Calculations on CSi$_2$Ge [Pmn2$_1$, no. 31] with r2SCAN meta-GGA yield a mean nearest-neighbour distance of Ge of 2.021 Å.
Calculations on Sn$_2$GeSi$_2$C [Cm, no. 8] with r2SCAN meta-GGA yield a mean nearest-neighbour distance of Ge of 2.383 Å and a mean nearest-neighbour distance of Sn of 2.226 Å.
With r2SCAN meta-GGA, we obtain for Mg$_6$SiGe$_3$ [Amm2, no. 38] a mean nearest-neighbour distance of Ge of 2.454 Å.